First-principles data

Within r2SCAN meta-GGA, Mg on Al's site at the perfect basal screw dislocation in AlN [P63mc] (Burgers vector 1/3⟨11-20⟩, line along ⟨11-20⟩, core structure: shuffle set, in the middle of a six-membered ring, one defect per 12.4 Å of line) (remark: not checked against measurements) is found to have a charge transition level ε(0/-1) at the dislocation core, relative to the bulk VBM of 0.76 eV and a (0/-1) transition level above the bulk valence band maximum for the defect in bulk material of 0.29 eV.
Interstitial O at the Si core of the 90° Shockley partial in SiC [F-43m] (Burgers vector 1/6⟨112⟩, line along ⟨110⟩, glide plane (111), core structure: glide set, with the double-period reconstruction, one defect per 12.3 Å of line) was studied in r2SCAN meta-GGA (remark: not checked against measurements), where its charge transition level ε(+2/0) at the dislocation core, relative to the bulk VBM equals 0.63 eV.
Within HSE06 on r²SCAN geometries, the P vacancy at the In core of the perfect 60° dislocation in InP [F-43m] (Burgers vector 1/2⟨110⟩, line along ⟨110⟩, glide plane (111), core structure: glide set, with a 5/7 ring and a single period, one defect per 16.7 Å of line) (remark: not checked against measurements; includes the potential of a charged line, which depends on the cell) is found to have a charge transition level ε(+1/-1) at the dislocation core, relative to the bulk VBM of 0.69 eV.
Al on Ga's site at the As core of the 90° Shockley partial in GaAs [F-43m] (Burgers vector 1/6⟨112⟩, line along ⟨110⟩, glide plane (111), core structure: glide set, with the double-period reconstruction, one defect per 16.0 Å of line) was studied in r2SCAN meta-GGA (remark: not checked against measurements), where its charge transition level ε(0/-2) at the dislocation core, relative to the bulk VBM equals 0.62 eV and its charge transition level ε(-2/-3) at the dislocation core, relative to the bulk VBM equals 0.72 eV.
Zn on Ga's site at the perfect basal screw dislocation in GaN [P63mc] (Burgers vector 1/3⟨11-20⟩, line along ⟨11-20⟩, core structure: shuffle set, in the middle of a six-membered ring, one defect per 12.7 Å of line) was studied in r2SCAN meta-GGA (remark: not checked against measurements), where its charge transition level ε(0/-1) at the dislocation core, relative to the bulk VBM equals 0.38 eV and its (0/-1) transition level above the bulk valence band maximum for the defect in bulk material equals 0.18 eV.
Within r2SCAN meta-GGA, As on Se's site at the Se core of the 30° Shockley partial in ZnSe [F-43m] (Burgers vector 1/6⟨112⟩, line along ⟨110⟩, glide plane (111), lowest core structure found, one defect per 16.0 Å of line) (remark: not checked against measurements) is found to have a (0/-1) transition level above the bulk valence band maximum for the defect in bulk material of 0.28 eV.
Within r2SCAN meta-GGA, Be on Si's site at the Lomer edge dislocation in Si [Fd-3m] (Burgers vector 1/2⟨110⟩, line along ⟨110⟩, glide plane (001), core structure: 5/7 ring, one defect per 15.4 Å of line) (remark: not checked against measurements; the crystal between the cell's cores is strongly sheared) is found to have a charge transition level ε(0/-2) at the dislocation core, relative to the bulk VBM of 0.29 eV, a (0/-1) transition level above the bulk valence band maximum for the defect in bulk material of 0.10 eV and a (-1/-2) transition level above the bulk valence band maximum for the defect in bulk material of 0.29 eV.